First-principles data

Ba6Ag3N [P21/c] | DFT (r2SCAN) | nearest neighbours (Ba–N): 2.75 Å | nearest neighbours (Ba–Ag): 3.31 Å
Cs2Rb4Zn2O5 [C2/m] | DFT (r2SCAN) | volume: 23.0 Å³ per atom
Sc5NiIr4 [P4/mmm] | DFT (r2SCAN) | plasma frequency: 3.76 eV | rms Fermi velocity: 5.41 ×10⁵ m/s | resistivity times mean free path: 20.7 ×10⁻¹⁶ Ω m² | lowest plasma frequency: 3.61 eV | highest plasma frequency: 4.06 eV | resistivity times mean free path along best axis: 19.7 ×10⁻¹⁶ Ω m²
Pd6As [P4/mmm] | DFT (r2SCAN) (remark: metallic, and in good metals electrons carry most of the heat) | bulk over shear modulus: 3.32 | longitudinal sound speed: 4.67 km/s | transverse sound speed: 2.17 km/s | mean sound speed: 2.44 km/s | Debye temperature: 290 K | minimum lattice thermal conductivity: 0.80 W/(m K)